Relaxed structures from a DFT study of pyridine adsorbed on Si(100)-(2×1), with one Br on each dimer atom

They can include metastable forms and reference structures, such as a clean host or a free molecule. Learned potentials proposed many of the starting structures, and made any amorphous part.

A slab (Br8C5H21NSi56), relaxed in r2SCAN+rVV10 with the first 32 atoms held:
91
Lattice="10.8715 0 0 0 10.8715 0 0 0 32" pbc="T T F"
H 0.806 0.806 5.004
H 6.24 0.804 5
H 1.912 1.912 5.004
H 7.349 1.914 5
H 3.524 3.524 5.004
H 8.958 3.522 5
H 4.63 4.63 5.004
H 10.067 4.632 5
H 0.804 6.24 5
H 6.242 6.242 5.004
H 1.914 7.349 5
H 7.348 7.348 5.004
H 3.522 8.958 5
H 8.959 8.959 5.004
H 4.632 10.067 5
H 10.066 10.066 5.004
Si 0 0 5.927
Si 5.436 0 5.927
Si 2.718 2.718 5.927
Si 8.154 2.718 5.927
Si 0 5.436 5.927
Si 5.436 5.436 5.927
Si 2.718 8.154 5.927
Si 8.154 8.154 5.927
Si 4.077 1.359 7.286
Si 9.513 1.359 7.286
Si 1.359 4.077 7.286
Si 6.795 4.077 7.286
Si 4.077 6.795 7.286
Si 9.513 6.795 7.286
Si 1.359 9.513 7.286
Si 6.795 9.513 7.286
Si 8.132 0.022 8.643
Si 5.458 2.696 8.642
Si 10.85 2.74 8.642
Si 8.176 5.414 8.643
Si 2.696 5.458 8.643
Si 0.022 8.132 8.642
Si 5.414 8.176 8.642
Si 2.74 10.85 8.643
Si 1.359 1.361 9.921
Si 4.078 4.077 9.921
Si 6.795 6.795 9.922
Si 9.513 9.513 9.92
Si 6.795 1.361 10.077
Si 9.513 4.077 10.079
Si 1.359 6.795 10.077
Si 4.078 9.513 10.078
Si -0.001 0.002 11.241
Si 2.718 2.72 11.243
Si 5.436 5.435 11.243
Si 8.155 8.154 11.241
Si 5.438 0.002 11.474
Si 8.154 2.718 11.477
Si 0 5.436 11.475
Si 2.717 8.154 11.473
Si 9.578 1.292 12.727
Si 4.012 1.427 12.722
Si 1.426 4.013 12.726
Si 6.73 4.144 12.727
Si 4.141 6.728 12.722
Si 9.448 6.863 12.723
Si 6.864 9.45 12.722
Si 1.29 9.578 12.719
Si 2.214 0.504 13.927
Si 0.506 2.212 13.931
Si 4.931 3.224 13.934
Si 3.223 4.933 13.939
Si 7.651 5.944 13.934
Si 5.942 7.65 13.923
Si 10.374 8.653 13.938
Si 8.665 10.361 13.936
Br 5.454 2.706 16.033
Br 10.861 2.725 16.032
Br 8.168 5.446 16.038
Br 2.695 5.453 16.034
Br 0.067 8.142 16.019
Br 5.399 8.181 16.013
Br 2.735 10.87 16.023
Br 8.149 10.869 16.041
H 3.539 7.207 18.556
C 3.159 8.188 18.824
N 1.833 8.335 18.788
C 1.344 9.534 19.11
H 0.264 9.637 19.061
H 5.105 9.026 19.182
C 4.037 9.207 19.174
C 3.513 10.449 19.507
C 2.135 10.616 19.476
H 1.679 0.697 19.717
H 4.165 0.399 19.778

A slab (Br8C5H21NSi56), relaxed in r2SCAN+rVV10 with the first 32 atoms held:
91
Lattice="10.8715 0 0 0 10.8715 0 0 0 32" pbc="T T F"
H 0.806 0.806 5.004
H 6.24 0.804 5
H 1.912 1.912 5.004
H 7.349 1.914 5
H 3.524 3.524 5.004
H 8.958 3.522 5
H 4.63 4.63 5.004
H 10.067 4.632 5
H 0.804 6.24 5
H 6.242 6.242 5.004
H 1.914 7.349 5
H 7.348 7.348 5.004
H 3.522 8.958 5
H 8.959 8.959 5.004
H 4.632 10.067 5
H 10.066 10.066 5.004
Si 0 0 5.927
Si 5.436 0 5.927
Si 2.718 2.718 5.927
Si 8.154 2.718 5.927
Si 0 5.436 5.927
Si 5.436 5.436 5.927
Si 2.718 8.154 5.927
Si 8.154 8.154 5.927
Si 4.077 1.359 7.286
Si 9.513 1.359 7.286
Si 1.359 4.077 7.286
Si 6.795 4.077 7.286
Si 4.077 6.795 7.286
Si 9.513 6.795 7.286
Si 1.359 9.513 7.286
Si 6.795 9.513 7.286
Si 8.132 0.023 8.643
Si 5.458 2.696 8.642
Si 10.85 2.74 8.643
Si 8.176 5.414 8.643
Si 2.696 5.458 8.643
Si 0.022 8.132 8.642
Si 5.414 8.176 8.642
Si 2.74 10.851 8.643
Si 1.359 1.361 9.922
Si 4.077 4.076 9.922
Si 6.795 6.795 9.92
Si 9.514 9.514 9.921
Si 6.795 1.361 10.078
Si 9.513 4.077 10.078
Si 1.359 6.795 10.078
Si 4.077 9.514 10.077
Si 0 0.002 11.244
Si 2.718 2.719 11.245
Si 5.436 5.435 11.242
Si 8.154 8.154 11.24
Si 5.436 0.003 11.474
Si 8.154 2.72 11.478
Si 0 5.435 11.476
Si 2.719 8.155 11.473
Si 9.58 1.296 12.728
Si 4.011 1.425 12.727
Si 1.427 4.014 12.728
Si 6.73 4.145 12.727
Si 4.145 6.731 12.72
Si 9.445 6.86 12.722
Si 6.863 9.449 12.719
Si 1.296 9.582 12.723
Si 2.215 0.504 13.941
Si 0.508 2.215 13.936
Si 4.93 3.225 13.934
Si 3.225 4.937 13.936
Si 7.642 5.95 13.934
Si 5.936 7.659 13.93
Si 10.367 8.659 13.923
Si 8.659 10.366 13.933
Br 5.448 2.704 16.032
Br 10.858 2.737 16.034
Br 8.149 5.443 16.041
Br 2.723 5.455 16.037
Br 0.033 8.124 16.014
Br 5.375 8.197 16.005
Br 2.744 10.85 16.033
Br 8.145 10.867 16.036
H 1.743 9.223 18.571
N 3.588 8.346 18.827
C 2.255 8.306 18.851
H 5.321 7.282 19.136
H 0.442 7.207 19.203
C 1.524 7.178 19.204
C 4.237 7.23 19.167
C 3.602 6.051 19.534
C 2.214 6.024 19.551
H 1.681 5.121 19.824
H 4.184 5.174 19.789

A slab (Br8C5H21NSi56), relaxed in r2SCAN+rVV10 with the first 32 atoms held:
91
Lattice="10.8715 0 0 0 10.8715 0 0 0 32" pbc="T T F"
H 0.806 0.806 5.004
H 6.24 0.804 5
H 1.912 1.912 5.004
H 7.349 1.914 5
H 3.524 3.524 5.004
H 8.958 3.522 5
H 4.63 4.63 5.004
H 10.067 4.632 5
H 0.804 6.24 5
H 6.242 6.242 5.004
H 1.914 7.349 5
H 7.348 7.348 5.004
H 3.522 8.958 5
H 8.959 8.959 5.004
H 4.632 10.067 5
H 10.066 10.066 5.004
Si 0 0 5.927
Si 5.436 0 5.927
Si 2.718 2.718 5.927
Si 8.154 2.718 5.927
Si 0 5.436 5.927
Si 5.436 5.436 5.927
Si 2.718 8.154 5.927
Si 8.154 8.154 5.927
Si 4.077 1.359 7.286
Si 9.513 1.359 7.286
Si 1.359 4.077 7.286
Si 6.795 4.077 7.286
Si 4.077 6.795 7.286
Si 9.513 6.795 7.286
Si 1.359 9.513 7.286
Si 6.795 9.513 7.286
Si 8.133 0.021 8.643
Si 5.458 2.696 8.643
Si 10.85 2.74 8.643
Si 8.176 5.414 8.643
Si 2.697 5.457 8.643
Si 0.023 8.131 8.643
Si 5.415 8.175 8.643
Si 2.741 10.849 8.643
Si 1.36 1.358 9.921
Si 4.079 4.077 9.922
Si 6.795 6.795 9.923
Si 9.513 9.511 9.922
Si 6.795 1.359 10.078
Si 9.513 4.077 10.078
Si 1.36 6.795 10.079
Si 4.077 9.511 10.078
Si 2.718 2.718 11.242
Si 5.438 5.436 11.245
Si 8.155 8.152 11.245
Si 0.002 10.869 11.241
Si 8.154 2.718 11.474
Si -0.001 5.436 11.475
Si 2.72 8.152 11.477
Si 5.437 10.869 11.475
Si 9.579 1.291 12.719
Si 4.011 1.422 12.722
Si 1.425 4.011 12.722
Si 6.734 4.145 12.727
Si 4.145 6.729 12.728
Si 9.445 6.857 12.728
Si 6.861 9.444 12.726
Si 1.294 9.577 12.725
Si 2.21 0.507 13.931
Si 0.501 2.215 13.93
Si 4.932 3.221 13.925
Si 3.223 4.928 13.933
Si 5.946 7.644 13.937
Si 10.367 8.656 13.933
Si 8.661 10.365 13.931
Si 7.655 5.935 13.95
Br 8.162 0.03 16.029
Br 5.461 2.694 16.021
Br 10.839 2.73 16.022
Br 2.71 5.437 16.035
Br 8.181 5.416 16.042
Br 0.011 8.139 16.032
Br 5.428 8.17 16.034
Br 2.724 10.866 16.034
H 6.822 3.796 18.635
C 7.701 3.21 18.891
H 6.637 1.346 19.009
N 8.847 3.887 18.981
C 7.597 1.84 19.1
C 9.942 3.191 19.294
C 8.746 1.129 19.418
H 10.865 3.76 19.362
C 9.945 1.82 19.519
H 8.712 0.057 19.577
H 10.87 1.309 19.758

A slab (Br8C5H21NSi56), relaxed in r2SCAN+rVV10 with the first 32 atoms held:
91
Lattice="10.8715 0 0 0 10.8715 0 0 0 32" pbc="T T F"
H 0.806 0.806 5.004
H 6.24 0.804 5
H 1.912 1.912 5.004
H 7.349 1.914 5
H 3.524 3.524 5.004
H 8.958 3.522 5
H 4.63 4.63 5.004
H 10.067 4.632 5
H 0.804 6.24 5
H 6.242 6.242 5.004
H 1.914 7.349 5
H 7.348 7.348 5.004
H 3.522 8.958 5
H 8.959 8.959 5.004
H 4.632 10.067 5
H 10.066 10.066 5.004
Si 0 0 5.927
Si 5.436 0 5.927
Si 2.718 2.718 5.927
Si 8.154 2.718 5.927
Si 0 5.436 5.927
Si 5.436 5.436 5.927
Si 2.718 8.154 5.927
Si 8.154 8.154 5.927
Si 4.077 1.359 7.286
Si 9.513 1.359 7.286
Si 1.359 4.077 7.286
Si 6.795 4.077 7.286
Si 4.077 6.795 7.286
Si 9.513 6.795 7.286
Si 1.359 9.513 7.286
Si 6.795 9.513 7.286
Si 8.132 0.022 8.643
Si 5.458 2.696 8.643
Si 10.85 2.739 8.643
Si 8.176 5.414 8.643
Si 2.697 5.457 8.643
Si 0.022 8.132 8.642
Si 5.414 8.176 8.643
Si 2.74 10.85 8.643
Si 1.36 1.36 9.922
Si 4.078 4.077 9.922
Si 6.794 6.794 9.922
Si 9.512 9.512 9.92
Si 6.794 1.359 10.078
Si 9.513 4.076 10.078
Si 1.359 6.795 10.078
Si 4.077 9.512 10.079
Si 2.719 2.718 11.245
Si 5.436 5.436 11.245
Si 8.152 8.154 11.242
Si 0.001 10.87 11.241
Si 5.436 0 11.477
Si 8.152 2.718 11.474
Si 0.001 5.434 11.474
Si 2.72 8.152 11.476
Si 9.576 1.291 12.721
Si 4.011 1.425 12.727
Si 1.429 4.014 12.725
Si 6.728 4.141 12.726
Si 4.141 6.725 12.728
Si 9.445 6.859 12.72
Si 6.86 9.446 12.726
Si 1.294 9.577 12.722
Si 2.211 0.505 13.933
Si 0.503 2.213 13.922
Si 4.929 3.225 13.935
Si 3.22 4.933 13.949
Si 7.648 5.941 13.933
Si 5.939 7.648 13.934
Si 10.369 8.654 13.929
Si 8.662 10.362 13.932
Br 8.153 0.002 16.036
Br 5.457 2.703 16.031
Br 10.845 2.747 16.015
Br 2.709 5.446 16.046
Br 8.182 5.438 16.031
Br 0.013 8.115 16.021
Br 5.421 8.163 16.033
Br 2.716 10.864 16.036
H 1.224 3.884 18.709
C 0.621 4.764 18.921
N 1.278 5.924 18.965
H 9.644 3.676 19.07
C 10.123 4.647 19.122
C 0.563 7.02 19.223
H 1.118 7.954 19.256
C 9.391 5.797 19.384
C 10.061 7.011 19.437
H 8.32 5.75 19.539
H 9.533 7.936 19.633
